1. lutetium gold germanide (LuAuGe) in P63mc, (11-20) facet, 8.9 Å film: PBE mean nearest-neighbour distance 2.680 Å, slab thickness between the outermost nuclei 7.098 Å, minimum interatomic distance 2.605 Å
2. γ-GaSe in R3m, sheet, 2 layers: PBE+D3(BJ) mean nearest-neighbour distance 2.462 Å, out-of-plane distance between the outermost atoms 12.76 Å, average interlayer spacing 7.951 Å
3. awaruite (Ni3Fe), (111) facet, 8.1 Å film: PBEsol mean nearest-neighbour distance 2.418 Å, slab thickness between the outermost nuclei 5.982 Å, minimum interatomic distance 2.395 Å
4. (100)-oriented intermetallic RuPt surface in Pmn21, 8.2 Å film: r2SCAN mean nearest-neighbour distance 2.578 Å, slab thickness between the outermost nuclei 6.757 Å, minimum interatomic distance 2.451 Å